DD-RSH-CAM run on F₆PTl (R3̄m) finished: calculated electronic band gap = 10.0 eV
HSE06 run on AlIn₃P₂Sb₂ (Cm) finished: crystallographic density Dx = 4.948 g/cm^3, mean distance to the closest neighbouring atom = 2.553 Å, lattice constant a = 14.26 Å, lattice constant b = 4.306 Å, cell parameter along the c axis = 7.521 Å, conventional unit cell angle β = 100.3 degrees
rVV10+SOC run on FeCu₄S₄ (iron copper sulfide) (I4̄2m), P = 4.5 GPa finished: magnetic moment per atom = 0.4 Bohr magnetons per atom
PET-MAD-S 1.6 (machine-learned potential) run on Ba₂In₃Ge (barium indium germanide) (R3̄m) finished: bulk modulus = 36 GPa
HSE06 run on K2MgGeSe4 (I-42m) finished: calculated electronic band gap = 3.0 eV
PET-MAD-S 1.6 (machine-learned potential) run on Sr5Se2S2Te (Cm) finished: bulk modulus = 45 GPa
HSE06 run on Ba₂Ga₄Se₃Te₅ (Pm) finished: maximum phonon frequency at Γ (simulation cell) = 264.2 cm^-1, mixing enthalpy with respect to Cccm BaGa₂Te₄ and Cccm BaGa₂Se₄ = 12.70 meV atom⁻¹
PBEsol run on antiperovskite OSnSr₃ (Pm3̄m), [001] axis strained uniaxially by +1.6% (remark: without LO-TO splitting) finished: top zone-centre optical mode = 252 cm^-1
HSE06 run on BeZnO₂ (beryllium zinc oxide) (I4̄2d), (100)-plane biaxial strain: +1.5% finished: calculated electronic band gap = 4.5 eV
HSE06 run on Hf2NbGe (P4/mmm) finished: ΔEf = -0.4 eV atom⁻¹
r2SCAN run on ordered In₀.₇₅Al₀.₂₅N (P4̄3m), (001)-plane biaxial strain: -1% finished: calculated electronic band gap = 0.8 eV
r2SCAN run on CaBr4 (P-1) finished: crystallographic density Dx = 3.740 g/cm^3, mean distance to the closest neighbouring atom = 2.699 Å, lattice constant a = 5.633 Å, lattice constant b = 7.916 Å, cell parameter along the c axis = 8.169 Å, mean nearest-neighbour distance of Br = 2.643 Å